First-principles data

The (100) surface of orthorhombic TiIn2 (space group Cmmm) (8.5 Å slab) was studied in BEEF-vdW, where its DOS within ~0.2 eV of EF equals 0.918 states/eV per atom.
Within DFT (r2SCAN), the (110) surface of HfPd5In4 (space group P4/mmm) (9.4 Å film) (remark: doubtful) is found to have a DOS within ~0.2 eV of EF of 0.390 states/eV per atom.
The (010) surface of orthorhombic Sr2CaAu (space group Pnma) (15.5 Å slab) was studied in DFT-PBEsol, where its DOS within ~0.2 eV of EF equals 0.916 states/eV per atom.
rhombohedral Pd3Au2In2Sn (space group R3m) was studied in GAM, where its DOS within ~0.2 eV of EF equals 0.346 states/eV per atom.
The (10-10) surface of hexagonal Hf2Zr7 (space group P-62m) (14.9 Å slab) was studied in hybrid DFT (HSE06), where its DOS within ~0.2 eV of EF equals 1.009 states/eV per atom.
Within DFT-PBEsol, the (100) surface of orthorhombic Ca2Cu3O5 (space group Cmmm) (3.8 Å slab) is found to have a DOS within ~0.2 eV of EF of 0.564 states/eV per atom.
Within BEEF-vdW, the (101) surface of tetragonal Nb3B2 (space group P4/mbm) (7.2 Å slab) is found to have a DOS within ~0.2 eV of EF of 0.581 states/eV per atom.
Within MS-B86bl, Li3PrSb2 (space group P-3m1) is found to have a DOS within ~0.2 eV of EF of 0.689 states/eV per atom, a spin polarization around the Fermi energy of 96.32 % and a highest spin moment of any atom of 1.986 Bohr magnetons.